{"compound": "orthorhombic AgMnSnS₄(011) surface", "space_group": "Imma, #74", "system": "Ag-terminated, with 3 S beneath, from the bulk band edges", "method": "HSE06", "VBM depth below vacuum [eV]": 6.76}
{"compound": "alpha-Mg₃Sb₂", "system": "self-localized hole", "method": "r²SCAN+rVV10", "remark": "no self-trapped carrier was found", "E_ST [eV]": 0.00}
{"compound": "4H-SiC", "system": "As_Si-V_C", "method": "r²SCAN", "energy of the lowest-lying structure found with net charge +1 and pair distance 3.61 Å, referenced to the closest pair [eV]": 1.75, "energy of the lowest-lying structure found with net charge +1 and pair distance 3.62 Å, referenced to the closest pair [eV]": 1.71}
{"compound": "Aurivillius-phase BaBi₂Nb₂O₉(110) surface", "system": "terminated by a half layer of O, with BaBi₂Nb₂O₃ beneath, from the bulk band edges", "method": "HSE06", "conduction band minimum below the vacuum level [eV]": 4.35}
{"compound": "Ti0.925Ce0.075O2", "space_group": "Pbca", "system": "random alloy", "method": "r²SCAN", "heat of mixing [meV per atom]": 38.8, "ΔH_mix/[x(1 − x)] [eV per shared site]": 1.679, "crystal density [g/cm³]": 4.33, "relative volume of mixing ΔV_mix/V_Vegard [%]": 1.7}
{"compound": "tetragonal AgGa₂AsSe₂", "space_group": "I-4m2, #119", "system": "Ag_Ga center, in the growth that favours it most", "method": "r²SCAN+rVV10 with HSE06 band edges", "remark": "further charges may be stable", "formation energy (E_F = E_g/2) [eV]": 1.27}
{"compound": "NbS₃-I", "space_group": "P-1, #2", "system": "Br_S center, site 2i at 0.04 0.13 0.84, in the growth that favours it most", "method": "r²SCAN+rVV10 with HSE06 band edges", "E_f(q = +1, E_F = E_VBM) [eV]": 1.09, "E_f(q = -1, E_F = E_VBM) [eV]": 2.27}
{"compound": "rhombohedral ordered ZnSe₀.₈S₀.₂", "space_group": "R3m, #160", "system": "Se_Zn center, site 3a at 0 0 0.6, in the growth that favours it most", "method": "r²SCAN with HSE06 band edges", "formation energy (E_F = E_g/2) [eV]": 1.81}